First-principles data

HSE06 run on low-density non-crystalline InGaZnO4 (mass density 5.24 g/cm³), O vacancy (charge +1; the missing O was bonded to 2 In, 1 Ga and 1 Zn; nearest metals Ga at 1.8 Å, Zn at 2.3 Å, In at 2.4 Å, In at 3.1 Å and Ga at 3.7 Å) (remark: not checked against measurements; a learned potential made the glass) finished: energy above the average of the two neighbouring charge states (positive values indicate a form that is never stable) = 0.65 eV
HSE06 run on amorphous phase of In-Ga-Zn-O with 1:2:1 cation stoichiometry, O vacancy holding one H (charge 0; as H on metal; the missing O was bonded to 1 In, 1 Ga and 1 Zn; nearest metals Ga at 1.8 Å, In at 2.1 Å, Zn at 2.5 Å, Ga at 2.9 Å and Zn at 3.1 Å) (remark: not checked against measurements; a learned potential made the glass; it may ionize in a larger cell) finished: energy above the average of the two neighbouring charge states (positive values indicate a form that is never stable) = 0.79 eV